| Formula | Symmetry | Functional | Result |
|---|---|---|---|
| TiWC₂ | P6₃/mmc, no. 194 | GGA-PBEsol | smallest principal value of the phonon-limited resistivity tensor at 300 K 26.97 μΩ-cm; electrical resistivity anisotropy ratio (max/min) 1.38; square-wire resistivity ρ (w = 8 nm, T = 300 K) 78.6 μΩ-cm |
| SrAuSi | P-6m2, no. 187 | GGA-PBEsol | smallest principal value of the phonon-limited resistivity tensor at 300 K 17.48 μΩ-cm; electrical resistivity anisotropy ratio (max/min) 5.13; resistivity due to phonon scattering at 77 K, calculated with Ziman's formula 4.02 μΩ-cm; temperature coefficient of the phonon-limited resistivity at 300 K 0.36 % per K; τ_Drude(300 K) 8.5 fs; Drude plasma frequency ωp from PBEsol 4.92 eV |